compound  space group  case  theory  remark  result
Ni₃Si (trinickel silicide)  Pm3̄m, No. 221  L12 structure, in tension along [100], other stresses relaxed  DFT-PBEsol  -  true stress at 1% elongation 2.36 GPa; true stress at 2.5% elongation 5.96 GPa
beta-gallia  -  Mg_Ga–N_O pair, charge +3, spin 1/2, on the O site with 3 Ga at a mean 1.91 Å and the Ga site with 6 O at a mean 2.00 Å, about C1 symmetry, nucleus: O with 1 N at 1.34 Å and 2 Ga at 2.03 to 2.25 Å, 1.34 Å from the atom with the most spin  DFT-HSE06  -  principal component of A(¹⁷O) with the smallest absolute value 10.4 MHz; ¹⁷O principal hyperfine coupling constant (middle by magnitude) 13.1 MHz; ¹⁷O HFC principal value Aii (greatest in magnitude) -67.8 MHz; core spin-polarisation contribution to A_iso(¹⁷O) 19.7 MHz
cyclo[CCCHCHCH] adsorbed on Co/Si-terminated CoSi2(110)  -  -  rev-vdW-DF2  the surface itself rearranges  nearest surface Si distance from adsorbate C 1.87 Å; nearest surface Co distance from adsorbate C 2.09 Å; length of the longest C-C bond within the adsorbed species 1.45 Å; carbon–hydrogen bond length in the adsorbate 1.09 Å
CdTe (F-43m) with Na on 6.25% of the Cd sites (9.0×10²⁰ cm⁻³)  -  periodic array of neutral dopants, at the undoped r2SCAN+rVV10 lattice, no spin-orbit coupling  TASK on r2SCAN geometries  not checked against measurements  folding-corrected band slope dE/dk at the Fermi surface relative to the undoped band's 0.88; Bloch spectral weight of the unfolded band at the Fermi level EF 89 %; relative Na weight in the band's Fermi-surface states 0.1 %; projection of the pristine host band onto the atom the dopant replaces, at the Fermi surface 1.1 %
interstitial C near the interface of Al2O3 on 4H-SiC(0001)  -  5.4 Å into the 4H-SiC from interface 2, the C face, (000-1), of 4H-SiC against Al2O3, bonded to 1 C + 2 Si at charge +2, bonded to 4 Si at charge -2  DFT-HSE06  one site in one model; the defect moves or rebonds away from this site; its depth differs with its charge; this method missed its lab check; includes rebonding  Franck–Condon level for -1 → -2 above the valence band top of 4H-SiC 3.36 eV; relaxation energy after the vertical transition from charge -1 to -2 0.71 eV; Franck–Condon level for -2 → -1 above the valence band top of 4H-SiC 2.07 eV; relaxation energy after the vertical transition from charge -2 to -1 0.58 eV; mass-weighted atomic displacement on charge capture or emission, ΔQ (-1/-2) 7.1 amu^½ Å
an O vacancy with added H near the interface of amorphous HfO2 on amorphous SiO2  -  1.5 Å into the amorphous SiO2 from interface 1  TASK  one site in one model; a metastable level in HSE06; the same calculation in HSE06 missed its lab check  Et − Ev (+1/0), a-HfO₂ 4.39 eV
Ni-Al compound Ni₂Al₃  P3̄m1, No. 164  D513 structure, in shear on (10-11) along [-12-10], other stresses relaxed  RPBE  the same calculation in r2SCAN missed its lab check; the indices depend on the axes' setting, which may be turned 180° about c from the usual one  ideal shear strength τ_max (first peak of true stress vs. strain) 14.2 GPa
amorphous Ru₅₀Zr₅₀ with one Zr atom replaced by Pt  -  mean over sites  DFT-r2SCAN  this method missed its lab check; a learned potential made the glass; some hops end in hardly any well; only 1 site gave a value; sites were chosen for an easy hop of the host's atom  vacancy-assisted diffusion activation energy measured from the Zr self-diffusion value (difference of migration barriers, less the binding to the vacancy) 0.07 eV
freestanding (001)-oriented monoclinic ZrO₂ (P21/c) thin film with a thickness of 6 cation layers  -  2×1 cell, bare, doped with 1 Ca for Zr and 1 O vacancy per 54 Å² cell, dopants in the outermost cation layer  LDA on r2SCAN+rVV10 geometries  not checked against measurements  Ca incorporation energy per Ca (rock-salt CaO in, monoclinic ZrO₂ out) -0.841 eV per Ca; change in vacuum-level offset upon doping (face nearer the dopants minus far face) -1.37 eV
bare, unpassivated (110) In₀.₅Ga₀.₅As  -  Si atom (bonded to 2 N and 2 C) of intact adsorbed SiMe2(NMe2)2, coverage 0.69 per nm²  HSE06 ΔSCF on r2SCAN+rVV10 geometries  not checked against measurements; the alloy is an ordered stand-in  silicon 2p3/2 binding energy minus that of silicon bonded to 2 nitrogen and 2 carbon atoms in gaseous SiMe2(NMe2)2 0.27 eV
α-cristobalite SiO₂(101) surface with 4.9 single silanol groups per nm²  -  band of the O-H stretch of hydrogen-bonded OH bonded to Hf and Si (one mode per cell) at the reacting site before the step O-HfCl3* + glycol → O-HfCl2(OCH2CH2OH)* + HCl (earlier: HfCl4 binds at O-H and loses Cl as HCl), 1.6 nm² cell  rev-vdW-DF2  not checked against measurements  IR band intensity per simulation cell (electric field along the surface normal) 0.4 km/mol
gas-phase reaction SiH₃N(CH₃)₂ + CH₃SH → SiH₃SCH₃ + HN(CH₃)₂  -  -  PBE0-D3(BJ)//ωB97X-D3(BJ)  -  reaction enthalpy ΔHr (298 K) -9.9 kJ/mol
Ga₂SSe bilayer of GaSe-type layers in AbbA BccB stacking, the lower layer Se-Ga-Ga-S and the upper S-Ga-Ga-Se from the bottom  -  sites lettered from the bottom, anions in capitals  rev-vdW-DF2 with spin-orbit coupling  not checked against measurements  mean on-site electrostatic potential of the top layer with respect to that of the bottom layer -9.4 mV
monolayer CuSbP₂S₆ with a CuInP₂S₆-type structure  -  relaxed from a polar start, dipole pointing up  DFT (LDA)  the same calculation in r2SCAN+rVV10 missed its lab check; another form is lower than the polar one  mobile cation height relative to the layer center, up positive 1.342 Å
polar orthorhombic (Pca21) HfO2 with Li on 6.25% of the cation sites and compensating vacancies on 4.69% of the O sites  -  stress-free, one quasi-random Hf30Li2O61 cell, single domain, axis 1 the long one and 3 along the polarization as counted from fluorite  DFT-HSE06  not checked against measurements; uncertain, as one strain is very soft  piezo coefficient d33 -0.5 pm/V; piezo coefficient d31 2.1 pm/V; piezo coefficient d32 -3.5 pm/V; piezo coefficient d15 3.5 pm/V; piezo coefficient d24 10.1 pm/V
cubic gallium(III) arsenide  -  Si_As–Va_Ga pair, charge -1, spin 1/2, about Cs symmetry, nucleus: As with 3 Ga at 2.46 Å, with the most spin  DFT-HSE06  this charge is never the stable one  CQ(⁷⁵As) 130 MHz; EFG asymmetry parameter η 0.03; local spin population from Voronoi analysis 0.592 electrons; site-projected net spin of s character (PAW sphere) 0.019 electrons; net p-electron spin within the atom's projector augmented-wave sphere 0.290 electrons; Nd↑ − Nd↓ in the atom's PAW sphere -0.001 electrons
the reaction Al(Me-amd)Cl* → Al(Me-amd)* + Cl* on Al/Cu-terminated η2-CuAl(001) (axes b < c < a)  -  Me-amd: N,N'-dimethylacetamidinate  rev-vdW-DF2  this method missed its lab check  activation energy from the adsorbed reactant 1.22 eV
HfZrO₄ (hafnium zirconate)  Pc, No. 7  Al_Hf–Si_Hf pair, polar orthorhombic phase, Hf and Zr in alternate (001) planes, charge 0, spin 1/2, about C1 symmetry, nucleus: Zr with 7 O at 2.05 to 2.32 Å, 3.44 Å from the atom with the most spin  r2SCAN on HSE06 geometries  a lower, rearranged state exists; the isotropic part lacks core polarization; in a test radical the isotropic part was over 25% off the all-electron value  Zr-91 spin-dipolar hyperfine constant A_dip (A∥ = A_iso + 2A_dip) -0.40 MHz
Σ9(221)[11̄0] STGB in CsCl-type NiAl with Sn substituted for Ni  -  4.06 solute atoms per nm²  r2SCAN + Landauer transport  this method missed its lab check on pure metals' clean boundaries; a lower structure may exist; may not be converged  ΔγGB (specific resistance change from the clean GB) 0.23 fΩ m²; resistance–area product (RA) 1.35 fΩ m²; mean electron reflection probability 58.7 %; Landauer conductance per unit area 0.4365 ×10¹⁵ S/m²
film of ZrO₂ on SiO₂-covered Si(001)  -  Si atom (bonded to 4 Si at 2.35 Å; 2.7 Å from the defect's centre; 7.1 Å into the Si from the Si/SiO2 interface at the channel's lower face) at interstitial H (charge -1; 7.4 Å into the Si from the Si/SiO2 interface at the channel's lower face) in a stack  DFT-HSE06  one small model of the interface  q_Si (IAO, ground state) 0.00 e
As at the Σ17 (530)[001] symmetric tilt grain boundary in bcc Mo  -  one solute atom per 0.87 nm²  RPBE  only its sign in r2SCAN was checked against measurements  Rice-Wang change in cleavage work per impurity atom (negative when embrittling), impurity left in place on cleavage -1.80 eV
hexafluoroacetylacetone (enol) adsorbed on Si(110), with one H on each top Si atom  -  coverage 0.80 per nm², reacted: C5H3O2F6 (with H from the surface, on Si)  ωB97M-V//r2SCAN+rVV10  not checked against measurements; other products may be lower  reactive adsorption energy E_ads vs. gas-phase adsorbate (more negative = stronger binding) -1.75 eV
reaction Ni(iPr-dad)2* → Ni(CH3CH(CH3)NCHCHNC(CH3)CH3)(iPr-dad)* + H* on Ni(111)  -  iPr-dad: 1,4-diisopropyl-1,4-diazabutadiene  RPBE//rev-vdW-DF2  the barrier may be far too high, as the path may not begin at the reactant's lowest pose  TS energy vs. gas-phase reactant 2.05 eV
BN  F-43m  S on N's site next to Si on B's site, in its lowest form at each charge  DD-r2SCAN  the pair may not be bound; not checked against measurements  charge-state transition level (0/+1) referenced to the VBM 5.27 eV; pressure dependence of the (+1/0) level above EV, d(ET − EV)/dP 13 meV/GPa; pressure coefficient of the depth of the (+1/0) charge transition level below the conduction band edge -10 meV/GPa
Cl₂* on bixbyite In₂O₃(111) fluorinated with 3.4 bridging F per nm²  -  coverage 0.56 per nm², intact  r2SCAN+rVV10  -  deformation energy of the surface 0.05 eV; adsorbate preparation energy 0.01 eV; E_int between the deformed adsorbate and surface -0.73 eV; dispersion component of the adsorption energy from the nonlocal correlation functional -0.23 eV; adsorption ΔZPE 0.02 eV; highest harmonic wavenumber of the adsorbate 484 1/cm
amorphous In-Ga-Zn oxide (In:Ga:Zn = 1:2:1)  -  O atom (neighbours Ga at 1.82 Å (which has 4 O), Ga at 1.86 Å (4 O), In at 2.42 Å (5 O); 2.65 Å from the defect) at an O vacancy holding one H (charge -1; as H on metal; the missing O was bonded to 2 In, 1 Ga and 1 Zn; nearest metals Zn at 1.9 Å, In at 2.3 Å, In at 2.3 Å, Ga at 2.5 Å and In at 3.4 Å)  DFT-r2SCAN  such values missed their lab check; a learned potential made the glass; it may ionize in a larger cell; metals trap two of the electrons, and in HSE06 such forms are almost never as stable as charge +1  ¹⁷O quadrupolar coupling constant C_Q 5.44 MHz; EFG asymmetry parameter η 0.54
(100) germanium with a 2×1 dimer reconstruction and every dimer atom singly Cl-terminated  -  etch step (*Ge)2(*GeCl)GeCl + NH3(g) → (*Ge)2(*GeCl)Ge(NH2) + HCl(g) (NH3 replacing Cl), 1.28 nm² cell  RPBE//r2SCAN+rVV10  r2SCAN+rVV10 missed its lab check on barriers; the saddle may be that of another motion  reverse activation barrier with respect to the adsorbed final state 0.27 eV
a-In–Ga–Zn–O with cation ratio In:Ga:Zn = 2:1:2  -  O atom (bonded to 1 In and 3 Zn at 1.93 to 2.21 Å), defect-free, quenched sample 5  HSE06 on r2SCAN geometries  such values missed their lab check; a learned potential made the glass  ¹⁷O quadrupolar coupling constant C_Q 1.73 MHz
C (carbon)  Fd3̄m, No. 227  N_C defect, net spin 0 μB at charge +1 and 1 μB at charge 0  DD-r2SCAN  such values missed their lab check  lattice relaxation energy in charge state +1, starting from the relaxed structure of charge state 0 1.36 eV; S (q = +1, from the q = 0 geometry) 14; effective phonon energy ħΩ in charge state +1, along the +1/0 configuration coordinate 100 meV; lattice relaxation energy in charge state 0, starting from the relaxed structure of charge state +1 1.42 eV; S (q = 0, from the q = +1 geometry) 16; effective phonon energy ħΩ in charge state 0, along the +1/0 configuration coordinate 88 meV
reaction Hf(cyclo[C(CH2)CHCHCHCH])(MeCp)* → Hf(MeCp)* + cyclo[C(CH2)CHCHCHCH]* on Si-terminated HfSi(210) (axes b < c < a)  -  -  harmonic transition-state theory on rev-vdW-DF2  this method missed its lab check on barriers; an adsorbate's ring lies on the surface, and has nearly left its metal  log10 of the forward rate constant in s⁻¹ at 200 °C 4.7; log10 of the forward rate constant in s⁻¹ at 300 °C 6.3; log10 of the forward rate constant in s⁻¹ at 400 °C 7.4
Zr-O bond breaking by HF₂⁻(aq) in ZrO₂ modeled as a Zr(OH)₃-OZr(OH)₃ cluster  -  1 further explicit water, etchant at 1 mol/L, a path on which the metal first binds the new group  PBE0-D3(BJ)/SMD//B3LYP-D4  this method missed its lab check; includes the metal's uptake of water; the metal may hold too few waters; with so few waters the separated reactants lie too high, so the etchant seems too reactive; forms with a further bridge, which can be much lower, were left out  Gibbs free energy of the third intermediate (bond intact, new non-water ligand on the metal) relative to the separated reactants at 25 °C -94.4 kJ/mol; ΔGPC relative to isolated reactants (T = 25 °C) -57.9 kJ/mol
4H-carborundum  -  Fe_Si defect, on the hexagonal site of Si, net spin 4 μB at charge 0 and 5 μB at charge -1  DD-r2SCAN  such values missed their lab check  vertical photoluminescence energy for electron capture at charge 0 2.17 eV; E_abs for electron photoemission to the conduction band from q = -1 (vertical) 2.75 eV; vertical PL energy, valence band hole captured by the defect at q = -1 0.75 eV; Franck-Condon photoionization energy for hole release from charge 0 1.33 eV